Calculated properties

[optB88-vdW//rev-vdW-DF2] the reaction CH3CH2CH2C* → CH3CH2CHC* + H* on Si-terminated C54-TiSi2(111) (remark: not checked against measurements): ΔE of reaction with adsorbates at infinite separation = 0.07 eV
[RPBE//r2SCAN+rVV10] hydroxylated α-cristobalite SiO2(101) with 4.9 single silanols per nm², reaction O-SiMe2(NMe2)* + O3 → O-SiMe2(NMeCH2-OOOH)* (oxidant's insertion; following O-H* + SiMe2(NMe2)2 → O-SiMe2(NMe2)* + HNMe2; the grafted Si is bonded to one O of the surface), A = 1.63 nm² per surface cell (remark: not checked against measurements): reaction energy relative to the separated reactants = -1.46 eV, best-site reaction energy, separated reactants to product (best of the sites found) = -1.53 eV
[r2SCAN+rVV10] Ru(0001) with 1.0×10¹⁴ F/cm² on its terrace, etch step *RuO2F + *F → RuO2F2(g) (the Ru is an adatom, and takes F from the terrace), surface area of 1.01 nm² per cell (remark: not checked against measurements; a structure isn't fully relaxed): ΔE_rxn (to adsorbed products) = 0.28 eV, E_des of the gaseous product = 5.23 eV, E(adsorbed product, lowest form found) − E(reactant state) = 0.22 eV, desorption energy of the gaseous product relative to its most stable adsorbed state found = 5.29 eV
[r2SCAN+rVV10] non-crystalline SiCN hydrogenated to 39 at.% H (cell formula Si36N22C28H54), reaction Si-CH3 + HCl → Si-Cl + CH4 of one molecule with one Si-CH3 bond, lowest-lying among such bonds considered (remark: this method missed its lab check on reaction energies; the glass is a bond-switching model): reaction energy ΔE (from the isolated molecule and bare glass, byproduct released as gas, negative if favorable) = -1.34 eV
[optB88-vdW//rev-vdW-DF2] bond-breaking step MoOCl4* → MoOCl3* + Cl* on chlorine-precovered molybdenum (110), 5.3 Cl nm⁻², in-plane cell area 1.12 nm² (remark: this method puts whole depositions too far uphill; the layer rearranges into a higher form than its reference, and a lower one may exist; it may split as it lands): ΔE of reaction with adsorbates at infinite separation = -0.54 eV
[r2SCAN+rVV10] a-InGaZnO4 surface, OH coverage 6.9 nm⁻², etch step *In + *OH + HF(g) + NH3(g) → *In-F + H2O(g) + NH3(g) (HF turning OH into H2O, with NH3 as the proton's relay, with its F going to In), surface area of 1.16 nm² per cell (remark: not checked against measurements; one patch of a glass that a learned potential made; other bonds change too; the surface is metastable, as it has a lower form): energy of reaction between the separated reactants and the separated products = -0.23 eV
[RPBE//rev-vdW-DF2] reaction Al(CH3)3Cl* + TiCpCl2* → Ti(CH3)CpCl2* + Al(CH3)2Cl* on Al-terminated γ-TiAl(110) (remark: this method puts whole depositions too far uphill; may include the slab's own magnetism): ΔE of reaction with adsorbates at infinite separation = 0.59 eV
[RPBE//rev-vdW-DF2] C2H6(ads) → 2 CH3(ads) on TiN(100) with N/Ti termination (remark: not checked against measurements): ΔE of reaction with adsorbates at infinite separation = 0.83 eV